Hf15NbRh4Zn4 (space group I4mm) | DFT (r2SCAN) | density of states within about 0.4 eV of the Fermi energy: 0.598 states/eV per atom
La3RuIn (space group P63/mmc), (10-10) surface, 19.5 Å film | HSEsol | calculated band-gap energy: 0.00 eV